DFT results

PBE gives a neutral Va_{Li} center (next to 1 Cd, 6 Li and 7 Mg) in rhombohedral ordered LiMg₀.₇₅Cd₀.₂₅ (R3̄m) (32 atoms/cell) a mean density of states in a window of roughly ±0.4 eV centred on E_F of 0.372 states/eV per atom.
PBEsol predicts that Co3RuSi8 (Pm-3m) has a mean density of states in a window of roughly ±0.4 eV centred on E_F of 0.414 states/eV per atom.